DFT results

Q: What does r2SCAN+rVV10 give for triclinic C14H14CuN2O6 (space group #2)?
A: The magnetisation is 0.032 T.

Q: What does r2SCAN+U shifted to the HSE06 gap give for Ba2HfVO6 (space group I4/mmm)?
A: The calculated onset above band gap is 1.37 eV, the onset of direct absorption at 10 per μm is 4.25 eV, the direct absorption at 589 nm is 0.00 per μm and the efficiency of an ideal solar cell 0.5 μm thick by direct absorption is 1.4 %.